Computed values

r2SCAN+rVV10 predicts that a Cl atom (bonded to 3 W of the surface) of the adsorbed product of the step HfCl4 → HfCl3* + Cl* on adsorbate-free W (110) facet (coverage 0.88 × 10¹⁴ cm⁻²) (remark: the product may have lower forms) has a minimum Cl–W bond distance to the substrate of 2.50 Å, a longest adsorbate–surface Cl–W bond of 2.57 Å and a z − z(top heavy atom of the adsorbate-free surface) of 1.9 Å.